Computed values

compound  symmetry  functional  remark  lowest photon energy with direct absorption coefficient α_dir ≥ 1 μm⁻¹ [eV]  computed onset energy in excess of the band gap Eg [eV]  lowest photon energy with direct absorption coefficient α_dir ≥ 10 μm⁻¹ [eV]  direct absorption coefficient at 589 nm [per μm]  η_max of an ideal 0.5 μm thick solar cell (direct transitions only) [%]
AcRe2O8Br  C2/m  r2SCAN shifted to the HSE06 gap  -  3.96  0.11  4.18  0.00  0.0
B6As  R-3m  r2SCAN shifted to the HSE06 gap  -  4.36  0.96  4.82  0.00  0.1
C₁₆H₁₆N₂  Cc  r2SCAN+rVV10 shifted to the HSE06 gap  -  3.85  0.04  3.89  0.00  0.2
C₆H₁₈I₆N₂Pb  P2₁/c  r2SCAN+rVV10 shifted to the HSE06 gap  -  2.89  0.03  3.42  0.00  5.8
In2MoO4(TeO3)2  P21/c  r2SCAN+rVV10 shifted to the HSE06 gap  -  3.99  0.07  4.12  0.00  0.0
Cs2TlNi2F7  I4/mmm  r2SCAN+U shifted to the HSE06 gap  -  5.02  0.00  6.34  0.00  0.0
Mg2Ge3O8  C2/m  r2SCAN shifted to the HSE06 gap  -  5.62  0.30  6.42  0.00  0.0
F₆Li₂NaRh  R3  r2SCAN shifted to the HSE06 gap  -  4.75  0.04  7.85  0.00  0.0
AcAlPuO6  P312  r2SCAN shifted to the HSE06 gap  -  2.83  0.17  3.48  0.00  5.1
C₂₈H₁₈N₆O₁₀Zn₂  P1̄  r2SCAN+rVV10 shifted to the HSE06 gap  -  3.70  0.46  3.77  0.00  0.8
rutile manganese difluoride  P4₂/mnm  r2SCAN+U shifted to the HSE06 gap  -  5.65  0.84  6.99  0.00  0.0
potassium perbromate  Pnma  r2SCAN shifted to the HSE06 gap  -  6.25  0.62  6.76  0.00  0.0
Cl₃CsKTl  P2₁/m  r2SCAN+rVV10 shifted to the HSE06 gap  -  4.30  0.03  4.32  0.00  0.0
KMgRhF6  Imma  r2SCAN shifted to the HSE06 gap  -  4.04  0.27  4.41  0.00  0.0
potassium metavanadate  P2₁/m  r2SCAN shifted to the HSE06 gap  -  4.26  0.17  4.47  0.00  0.0
C₁₀H₁₄MgN₄O₈  P1̄  r2SCAN+rVV10 shifted to the HSE06 gap  -  4.82  0.05  5.56  0.00  0.0
CsCuF₆Zn  P312  r2SCAN shifted to the HSE06 gap  -  3.80  0.02  3.89  0.00  0.3
CsO₄S₂  P2₁/c  r2SCAN shifted to the HSE06 gap  -  3.93  0.13  4.51  0.00  0.1
InN₄PZn₂  Pmn2₁  r2SCAN shifted to the HSE06 gap  -  3.32  0.50  4.63  0.00  2.0
CaHISe  P6₃mc  r2SCAN+rVV10 shifted to the HSE06 gap  -  4.85  0.33  5.11  0.00  0.0
C₈H₆O₂  P2₁/c  r2SCAN+rVV10 shifted to the HSE06 gap  -  4.26  0.29  4.52  0.00  0.0
LaNa₂S₄Sm  P2/m  r2SCAN shifted to the HSE06 gap  4f levels left out  3.70  0.48  3.82  0.00  0.6
Br₆K₂LaTl  R3  r2SCAN shifted to the HSE06 gap with spin–orbit coupling  -  4.77  0.10  5.02  0.00  0.0
Fr₂H₅Na₃  C2/m  r2SCAN shifted to the HSE06 gap  -  4.16  0.16  4.46  0.00  0.0
Hf₂MnO₉Sr₃  P3̄m1  r2SCAN+U shifted to the HSE06 gap  -  4.37  0.37  4.48  0.00  0.0
orthorhombic Gd₂O₅Ti  -  r2SCAN shifted to the HSE06 gap  -  5.28  0.13  5.51  0.00  0.0
magnesium diselenite  Pbcn  r2SCAN shifted to the HSE06 gap  -  4.68  0.29  5.05  0.00  0.0
Cs₄I₅Tl  I4  r2SCAN+rVV10 shifted to the HSE06 gap  -  4.30  0.01  4.30  0.00  0.0
Ga₂(HPO₃)₃·4H₂O  P2₁  r2SCAN shifted to the HSE06 gap  -  7.74  0.30  8.32  0.00  0.0
gallium(III) oxide  P6₃/mmc  r2SCAN shifted to the HSE06 gap  -  3.99  0.05  5.08  0.00  0.0
F₆MgPb  R3̄  r2SCAN shifted to the HSE06 gap  -  5.65  0.20  5.94  0.00  0.0
CmBN₂  R3̄c  r2SCAN shifted to the HSE06 gap  -  3.41  0.01  3.79  0.00  1.6